crystal & symmetry & case & method & remark & result \\
\hline
Bi2Ge3O9 & No. 176 & Ge-site Ti, substitution level 1/6 & GGA-PBEsol & doubtful: it includes the strain energy of another functional's geometry & ΔE_sub -4.22 eV \\
Ti4Cr2C3N3 & No. 156 & C-site Cl (site 3 of 3), substitution level 1/12 & r²SCAN & - & density of states within about 0.4 eV of the Fermi energy 0.260 states/eV per atom; spin polarisation of the electronic states near the Fermi level -20.96 %; total spin magnetic moment of the cell 14.31 μB; maximum local spin moment 2.695 μB \\